Simulation summary

In8P4As3Sb (P3m1, #156) by PBEsol (remark: without LO-TO splitting) => highest-frequency Γ mode without LO–TO splitting 319 cm⁻¹
CdAg2GeSeTe3 (Cm, #8) by r2SCAN => minimum first-shell coordination distance d_min of Se 2.410 Å, first-shell Se bond distance (max.) 2.733 Å
Ir2TaV5 (P-4m2, #115) by TM (remark: doubtful: the cell isn't fully relaxed) => E_form -0.46 eV atom⁻¹
Co3Si2 (R-3m, #166) by LDA => electronic density of states near the Fermi level (within about 0.2 eV) 1.113 states/eV per atom, spin polarization near EF -27.47 %, maximum local spin moment 0.200 μ_B
RhPt3 (Pm-3m, #221) by TASK => electronic density of states near the Fermi level (within about 0.2 eV) 1.669 states/eV per atom, average Fermi velocity 3.697 10⁵ m/s
KLiCdS2 (P3m1) by rSCAN => calculated band-gap energy 1.97 eV
Mn4ZrSc (F-43m, #216) by SevenNet-l3i5 (machine-learned potential) (remark: without LO-TO splitting) => highest-frequency Γ mode without LO–TO splitting 298 cm⁻¹
LuBS3 (C2/m, #12) by TASK => direction-averaged hole mass mh (harmonic mean) 0.770 m_0